Calculated properties

Ga substituting for Sn (4-fold site) in BaIr2Sn2 (Cmme) (1 in 12) was studied in HSE06, where its D(E) averaged from about 0.4 eV below to about 0.4 eV above EF equals 0.425 states/eV per atom.
Within v2-sregTM, an aluminum substitutional on boron in Ni₂B (I4/mcm, tetragonal) (12.5% Al) is found to have a D(E) averaged from about 0.4 eV below to about 0.4 eV above EF of 0.675 states/eV per atom.
A mercury substitutional on gallium in HfTi₂Ga₂ (P4/mbm, tetragonal) (25% Hg) was studied in GGA-PBEsol, where its D(E) averaged from about 0.4 eV below to about 0.4 eV above EF equals 1.045 states/eV per atom.
Within HISS, ScNiZn₃ (Pm3̄m, cubic) is found to have a D(E) averaged from about 0.4 eV below to about 0.4 eV above EF of 0.402 states/eV per atom.
Within GGA-PBEsol, Y₃CuO (Cmcm, orthorhombic) is found to have a D(E) averaged from about 0.4 eV below to about 0.4 eV above EF of 0.768 states/eV per atom.
Within LAK, CrMoB₂ (Amm2, orthorhombic) is found to have a D(E) averaged from about 0.4 eV below to about 0.4 eV above EF of 0.505 states/eV per atom.
A neutral oxygen vacancy defect (next to 1 Ru and 1 Sc) in Ba₃ScRu₂O₉ (P3̄m1, trigonal) (30-atom cell) was studied in r²SCAN, where its D(E) averaged from about 0.4 eV below to about 0.4 eV above EF equals 0.256 states/eV per atom, its spin polarization near the Fermi level equals 8.35 %, its total spin magnetic moment of the cell equals 1.53 Bohr magnetons and its largest atomic spin magnetic moment equals 1.786 Bohr magnetons.
Within r²SCAN-L, a neutral yttrium vacancy defect in CaYAgAl (F4̄3m, cubic) (32-atom cell) is found to have a D(E) averaged from about 0.4 eV below to about 0.4 eV above EF of 0.614 states/eV per atom.
Al substituting for Nb in Nb3Te (Pm-3n) (1 in 24) was studied in r²SCAN, where its D(E) averaged from about 0.4 eV below to about 0.4 eV above EF equals 0.523 states/eV per atom.
Within BEEF-vdW, LaRh₂Zn₃ (P6/mmm, hexagonal) is found to have a D(E) averaged from about 0.4 eV below to about 0.4 eV above EF of 0.521 states/eV per atom.
Within r²SCAN, a neutral lanthanum vacancy defect (6-fold site) in LaPdNi₃B (P6/mmm, hexagonal) (36-atom cell) is found to have a D(E) averaged from about 0.4 eV below to about 0.4 eV above EF of 0.418 states/eV per atom.
Within OFR2, a magnesium substitutional on zinc (site 2 of 2) in Sr₄Pd₅Zn₃ (P6̄m2, hexagonal) (1 in 9) is found to have a D(E) averaged from about 0.4 eV below to about 0.4 eV above EF of 0.389 states/eV per atom.
Within HSE06, P substituting for Sb (5-fold site) in Sr2Ir4SnSb3 (C222) (1 in 9) is found to have a D(E) averaged from about 0.4 eV below to about 0.4 eV above EF of 0.436 states/eV per atom.
A chlorine substitutional on tellurium in ordered YTe₀.₅Se₀.₅ (P4mm, tetragonal) (1 in 8) was studied in HISS, where its D(E) averaged from about 0.4 eV below to about 0.4 eV above EF equals 0.365 states/eV per atom.
V15Mn (Cmmm) was studied in r²SCAN+rVV10, where its D(E) averaged from about 0.4 eV below to about 0.4 eV above EF equals 1.426 states/eV per atom.
Within GGA-PBEsol, a neutral sulfur vacancy defect (4-fold site) in In₃S₄ (P1̄, triclinic) (35-atom cell) is found to have a D(E) averaged from about 0.4 eV below to about 0.4 eV above EF of 0.194 states/eV per atom.
A neutral nickel vacancy defect in CaNi₂Ga (P6₃/mmc, hexagonal) (32-atom cell) was studied in GGA-PBEsol, where its D(E) averaged from about 0.4 eV below to about 0.4 eV above EF equals 0.607 states/eV per atom.
Ta3W2Mo4 (P-3m1) was studied in r²SCAN, where its D(E) averaged from about 0.4 eV below to about 0.4 eV above EF equals 0.472 states/eV per atom.
Within r²SCAN, a lead substitutional on indium (site 5 of 8) in In₈N₅P₃ (Pm, monoclinic) (1 in 16) is found to have a D(E) averaged from about 0.4 eV below to about 0.4 eV above EF of 0.110 states/eV per atom.
A lithium substitutional on aluminum in Pt₂CuAl (P4/mmm, tetragonal) (25% Li) was studied in HSE06, where its D(E) averaged from about 0.4 eV below to about 0.4 eV above EF equals 0.235 states/eV per atom.
Within OFR2, Cl substituting for O in ZrTi2PdO (I4/mcm) (1 in 6) is found to have a D(E) averaged from about 0.4 eV below to about 0.4 eV above EF of 0.838 states/eV per atom.
Within r²SCAN+SOC, a lead substitutional on gallium in Au₃Ag₃Ga (P6₃/m, hexagonal) (1 in 4) is found to have a D(E) averaged from about 0.4 eV below to about 0.4 eV above EF of 0.283 states/eV per atom.
Within OFR2, a neutral potassium self-interstitial in KTiF₂Cl₂ (P4/mmm, tetragonal) (24-atom cell) is found to have a D(E) averaged from about 0.4 eV below to about 0.4 eV above EF of 0.324 states/eV per atom, a spin polarization near the Fermi level of 99.34 %, a total spin magnetic moment of the cell of 5 Bohr magnetons and a largest atomic spin magnetic moment of 1.092 Bohr magnetons.
Within vdW-DF-cx, a neutral mercury vacancy defect in HgBa₂CuO₄ (P4/mmm, tetragonal) (32-atom cell) is found to have a D(E) averaged from about 0.4 eV below to about 0.4 eV above EF of 0.293 states/eV per atom.
Ag₂TcI₆ (R3̄, rhombohedral) was studied in HSE06, where its D(E) averaged from about 0.4 eV below to about 0.4 eV above EF equals 0.664 states/eV per atom.
Within r²SCAN+SOC, a neutral Sc-on-Ga antisite in Sc6Ga2O (Fm-3m) (36-atom cell) is found to have a D(E) averaged from about 0.4 eV below to about 0.4 eV above EF of 0.933 states/eV per atom.
Within rMS-RPBEl, Ti₂CAs (R3̄m, rhombohedral) is found to have a D(E) averaged from about 0.4 eV below to about 0.4 eV above EF of 0.558 states/eV per atom.
A neutral C interstitial in Zr6CN2 (P-31m) (27-atom cell) was studied in GGA-PBEsol, where its D(E) averaged from about 0.4 eV below to about 0.4 eV above EF equals 0.658 states/eV per atom.
Within rev-vdW-DF2, TiPt₄S₃Se₇ (P3m1, trigonal) (remark: doubtful: the average over energy may be far from the value at the Fermi level itself, and can even change the other way) is found to have a D(E) averaged from about 0.4 eV below to about 0.4 eV above EF of 0.243 states/eV per atom.
Within r²SCAN, an antimony substitutional on germanium in Sr₃Ga₂GeSi (C2, monoclinic) (1 in 5) is found to have a D(E) averaged from about 0.4 eV below to about 0.4 eV above EF of 0.296 states/eV per atom.
Within GGA-PBEsol, a neutral nitrogen self-interstitial in Sc₂SnN (P6₃/mmc, hexagonal) (32-atom cell) is found to have a D(E) averaged from about 0.4 eV below to about 0.4 eV above EF of 0.352 states/eV per atom.
LaAgGa2 (Cmcm) was studied in HSE06, where its D(E) averaged from about 0.4 eV below to about 0.4 eV above EF equals 0.328 states/eV per atom, its modulus of rigidity (Hill average) equals 42.57 GPa, its Hill-averaged Young's modulus equals 105.3 GPa, its maximum zone-centre vibrational frequency of the computational cell equals 211.7 cm⁻¹, its Poisson's ratio from the Hill-averaged bulk and shear moduli equals 0.237 and its longitudinal wave velocity of the polycrystalline aggregate equals 4.081 km s⁻¹.